Simulation summary

| Compound | Space group | Method | Result |
|---|---|---|---|
| NbMnGaC (niobium manganese gallium carbide) | P-3m1 | DFT (r2SCAN) | resistivity times mean free path along worst axis 50.7 ×10⁻¹⁶ Ω m²; spin polarisation of current 7 % |
| Ca2CuGa | P21/m | DFT (r2SCAN) | resistivity times mean free path along worst axis 53.5 ×10⁻¹⁶ Ω m² |
| CuInSe2 (copper indium selenide) | P3m1 | r2SCAN+rVV10 | resistivity times mean free path along worst axis 335 ×10⁻¹⁶ Ω m² |
| TiRhGa2 | Cmcm | DFT (r2SCAN) | resistivity times mean free path along worst axis 24.6 ×10⁻¹⁶ Ω m² |
| Ta-Mn-Fe compound Ta4MnFe3 | P4/mmm | DFT (r2SCAN) | resistivity times mean free path along worst axis 20.8 ×10⁻¹⁶ Ω m²; spin polarisation of current 32 % |
| La-Pd-Au compound La4PdAu3 | Pmm2 | DFT (r2SCAN) | resistivity times mean free path along worst axis 17.3 ×10⁻¹⁶ Ω m² |
| WRu2Ir | Ama2 | DFT (r2SCAN) | resistivity times mean free path along worst axis 11.9 ×10⁻¹⁶ Ω m² |
| Sr-Ca-Bi compound Sr3Ca4Bi4 | Immm | r2SCAN+rVV10 | resistivity times mean free path along worst axis 624 ×10⁻¹⁶ Ω m²; spin polarisation of current 99 % |
| ZnMnAlS4 | Imma | DFT (r2SCAN) | resistivity times mean free path along worst axis 65.5 ×10⁻¹⁶ Ω m²; spin polarisation of current 100 % |
| Mg-Ga-Sn compound Mg2Ga4Sn | P-1 | DFT (r2SCAN) | resistivity times mean free path along worst axis 28.9 ×10⁻¹⁶ Ω m² |
| Co6GaB2 (cobalt gallium boride) | Immm | DFT (r2SCAN) | resistivity times mean free path along worst axis 16.4 ×10⁻¹⁶ Ω m²; spin polarisation of current 65 % |
| Y6Rh5Pt | Cmmm | DFT (r2SCAN) | resistivity times mean free path along worst axis 19.1 ×10⁻¹⁶ Ω m² |
| Nb-Pd-Al compound NbPd12Al3 | P4/mmm | DFT (r2SCAN) | resistivity times mean free path along worst axis 27.9 ×10⁻¹⁶ Ω m² |
| NpCuAs2 | P4/nmm | DFT (r2SCAN) | resistivity times mean free path along worst axis 339 ×10⁻¹⁶ Ω m² |
| TbMo6S8 (terbium molybdenum sulfide) | R-3 | DFT (r2SCAN) | resistivity times mean free path along worst axis 96.9 ×10⁻¹⁶ Ω m² |
| Ca-Rh-In compound CaRh4In3 | P4/mmm | DFT (r2SCAN) | resistivity times mean free path along worst axis 30.4 ×10⁻¹⁶ Ω m² |
| Ta-Pd-Ga compound TaPd12Ga3 | P4/mmm | DFT (r2SCAN) | resistivity times mean free path along worst axis 25.9 ×10⁻¹⁶ Ω m² |
| Sr-Ca-Rh compound SrCa6Rh | C2/c | DFT (r2SCAN) | resistivity times mean free path along worst axis 38.3 ×10⁻¹⁶ Ω m² |
| Y4GaS3 | I4/mmm | DFT (r2SCAN) | resistivity times mean free path along worst axis 34.1 ×10⁻¹⁶ Ω m² |
| Mg-Au compound Mg5Au3 | I4/mcm | DFT (r2SCAN) | resistivity times mean free path along worst axis 21.0 ×10⁻¹⁶ Ω m² |
| BaCuZnGa | R3m | DFT (r2SCAN) | resistivity times mean free path along worst axis 24.9 ×10⁻¹⁶ Ω m² |
| TiNb2B6 | P6/mmm | DFT (r2SCAN) | resistivity times mean free path along worst axis 9.10 ×10⁻¹⁶ Ω m² |
| Rh-Cu-Sn compound Rh2CuSn2 | Pmma | DFT (r2SCAN) | resistivity times mean free path along worst axis 20.8 ×10⁻¹⁶ Ω m² |
| Ba-Mg-Zn-Ga compound Ba2MgZn4Ga3 | P-4m2 | DFT (r2SCAN) | resistivity times mean free path along worst axis 21.3 ×10⁻¹⁶ Ω m²; spin polarisation of current 9 % |
| TiNiP (titanium nickel phosphide) | P-62m | DFT (r2SCAN) | resistivity times mean free path along worst axis 27.7 ×10⁻¹⁶ Ω m²; spin polarisation of current 3 % |
| Sc-Cu-Zn compound Sc3Cu8Zn | R3m | DFT (r2SCAN) | resistivity times mean free path along worst axis 14.4 ×10⁻¹⁶ Ω m² |
| Co-Ni compound Co2Ni3 | I4/mmm | DFT (r2SCAN) | resistivity times mean free path along worst axis 9.39 ×10⁻¹⁶ Ω m²; spin polarisation of current 52 % |
| TaV5Mo2 | I4/mmm | DFT (r2SCAN) | resistivity times mean free path along worst axis 6.10 ×10⁻¹⁶ Ω m²; spin polarisation of current -1 % |
| Sr8Au3In4N5 (strontium gold indium nitride) | Immm | DFT (r2SCAN) | resistivity times mean free path along worst axis 504 ×10⁻¹⁶ Ω m² |
| Ba2Pd3Bi5 | Ibam | r2SCAN+rVV10 | resistivity times mean free path along worst axis 55.0 ×10⁻¹⁶ Ω m² |
| Nb-Pd-Zn compound NbPdZn | Cmcm | DFT (r2SCAN) | resistivity times mean free path along worst axis 15.1 ×10⁻¹⁶ Ω m² |
| Hf2TiN | Immm | DFT (r2SCAN) | resistivity times mean free path along worst axis 28.8 ×10⁻¹⁶ Ω m² |